According to CCSD(T)//ωB97X-D3(BJ), the gas-phase dissociative electron attachment e⁻ + InMe2(SiCl3) → InMe2⁻ + SiCl3 (remark: not checked against measurements) has a thermochemical threshold energy at 0 K of 1.53 eV. According to ωB97M-V//ωB97X-D3(BJ), the gas-phase dissociative ionization e⁻ + YEt2(OH) → YEt2 + OH⁺ + 2 e⁻ (remark: not checked against measurements) has a thermochemical threshold energy at 0 K of 18.59 eV.